First-principles data

hybrid DFT (HSE06) run on O-vacancy–2H complex near the interface of a GeO2 overlayer on Ge(001), at a depth of 0.4 Å in amorphous GeO2 from interface 1 (remark: one site in one model; a metastable level; this method missed its lab check) finished: transition level above valence band of Ge (+2/+1) = 0.45 eV
HISS run on a Ge dangling bond (backed by two Ge and one O) with added Cl near the interface of Al2O3 on Ge(001), 0.2 Å into the Ge from interface 2, the lower (001) face of Ge against Al2O3 (remark: one site in one model; one charge is only metastable; a lower structure may be missing; the same calculation in HSE06 missed its lab check) finished: transition level above valence band of Ge (0/-1) = 1.21 eV, transition level above valence band of Ge (0/-2) = 1.09 eV, transition level above valence band of Ge (-1/-2) = 0.97 eV